Simulation summary

Within PBEsol, a neutral Te vacancy (site 2 of 2) in a sheet of Mo2SSeTe2 (36-atom cell) (remark: doubtful) is found to have a conduction band minimum below the vacuum level of 4.3 eV. Within HSE06, the (10-10) surface of In2Ga4As3Sb3 (P31m) (12.7 Å film) is found to have a conduction band minimum below the vacuum level of 3.8 eV. Within HSE06, a (0001)-oriented hexagonal Br<sub>3</sub>La surface (11.1 Å slab) is found to have a conduction band minimum below the vacuum level of 2.7 eV. Within PBEsol, a slab model of the (110) surface of IO<sub>2</sub>PbSb (thickness: approx. 11 Å, indexing: ordered cell) is found to have a conduction band minimum below the vacuum level of 3.6 eV. Within HISS, a (010)-oriented Ba<sub>2</sub>S<sub>3</sub>SeTi surface (Immm) (9.8 Å slab) is found to have a conduction band minimum below the vacuum level of 3.6 eV. A (11-20) slab of 2H-barium nickelate (#194) (11.2 Å slab) was studied in vdW-DF2, where its conduction band minimum below the vacuum level equals 4.4 eV. A nanosheet of CaCl<sub>2</sub>O<sub>2</sub>Pb<sub>2</sub> was studied in r2SCAN, where its conduction band minimum below the vacuum level equals 2.8 eV. The (100) surface of BeZn2Te3 (Imm2) (8.4 Å film) was studied in MS0, where its conduction band minimum below the vacuum level equals 3.0 eV. Within HSE06, a (100)-oriented stannite Ag<sub>2</sub>CdGeSe<sub>4</sub> surface (I-42m) (14.7 Å slab) is found to have a conduction band minimum below the vacuum level of 5.1 eV. Within HSE06, a (11-20)-oriented C<sub>3</sub>Ca<sub>3</sub>Se surface (P-6m2) (10.1 Å slab) is found to have a conduction band minimum below the vacuum level of 2.4 eV. Within HISS, a (010)-oriented Ba<sub>2</sub>SnZn surface (P2<sub>1</sub>/m) (7.2 Å slab) is found to have a conduction band minimum below the vacuum level of 2.7 eV. a (010)-oriented ordered ZnS<sub>0.25</sub>Se<sub>0.75</sub> surface (Cm) (5.9 Å slab) was studied in r2SCAN, where its conduction band minimum below the vacuum level equals 3.4 eV. A (010) slab of Cd3SSeTe (#9) (7.5 Å slab) was studied in EV93, where its conduction band minimum below the vacuum level equals 3.5 eV. Within r2SCAN, a (100)-oriented ordered PbSe<sub>0.5</sub>Te<sub>0.5</sub> surface (Pmn2<sub>1</sub>) (4.5 Å slab) is found to have a conduction band minimum below the vacuum level of 3.4 eV. Substitutional gallium on the manganese site (Ga<sub>Mn</sub>) in a sheet of CaCl<sub>4</sub>Mn (1 in every 6 substituted) was studied in r2SCAN, where its conduction band minimum below the vacuum level equals 5.1 eV. a (001)-oriented Sn<sub>2</sub>Sr<sub>5</sub> surface (C2/c) (4.2 Å slab) was studied in HSE06 (remark: doubtful: this k-mesh is coarse for a metal), where its conduction band minimum below the vacuum level equals 2.0 eV.